orthorhombic SnCoAg2S4 in #42 by PBEsol -> enthalpy of formation -0.22 eV per atom
tetragonal VHfN2 in #123, ferromagnetic configuration by r2SCAN (remark: doubtful) -> volume 10.6 Å^3/atom
BaCaHf2O6 in P4/mmm by PBE -> volume 14.3 Å^3/atom
monoclinic ordered AlAs0.25Sb0.5P0.25 in #6 by PBE -> incompressibility 59 GPa